| Formula | Space group | System | Method | Result |
|---|---|---|---|---|
| magnesium indium sulfide MgIn2S4 | I422 | at 4 GPa | r2SCAN | median of the energy distribution of optical transitions 5.608 eV |
| PbN3Br | P21/m | on the lattice of PbN3Cl | r2SCAN | median of the energy distribution of optical transitions 5.628 eV |
| BaGeAs2O8 | C2/m | +1.6% biaxial strain in the (001) plane, other dimensions held | r2SCAN | median of the energy distribution of optical transitions 10.58 eV; strain energy 4.196 meV/atom; average in-plane normal stress (+ tensile, − compressive) 3.357 GPa |
| RuAg2O2F4 | C2/m | - | SOGGA | median of the energy distribution of optical transitions 1.744 eV |
| sodium cadmium bromide Na2CdBr4 | Cmmm | -1.5% uniaxial strain along [001] | rSCAN | median of the energy distribution of optical transitions 8.803 eV; strain energy 0.870 meV/atom; applied uniaxial stress (σ > 0 for tension) -0.614 GPa |
| Ca2HfGeO6 | I4/m | - | MS2 | median of the energy distribution of optical transitions 9.225 eV |
| yttrium sulfide Y2S3 | Fddd | - | PBEsol | median of the energy distribution of optical transitions 5.399 eV |
| NaLiSnTeO6 | R3 | - | HSE06+BSE | median of the energy distribution of optical transitions 9.013 eV |
| SNF | P-421c | at 1 GPa | r²SCAN+D3(BJ) | median of the energy distribution of optical transitions 8.840 eV |
| InAl3As3P | Amm2 | - | WC | median of the energy distribution of optical transitions 4.115 eV |
| magnesium copper gallium selenide Mg2CuGaSe4 | I-4 | at 2 GPa | r2SCAN | median of the energy distribution of optical transitions 6.097 eV |
| ordered Ga0.4Al0.6P | Cm | -1.5% uniaxial strain along [100] | r2SCAN | median of the energy distribution of optical transitions 5.134 eV; strain energy 2.422 meV/atom; applied uniaxial stress (σ > 0 for tension) -2.467 GPa |